Computed values

HSE06+D3 gives Kr [Pm3̄n] (under 6 GPa pressure) a calculated direct band gap of 8.548 eV. In the lab, Kr (solid, Fm-3m) at ambient pressure shows a band gap of 11.6 eV (single crystal).
GGA-PBEsol predicts that CdZn2O3 [P31m] (on the lattice of MgZn2O3) has a calculated direct band gap of 0.184 eV.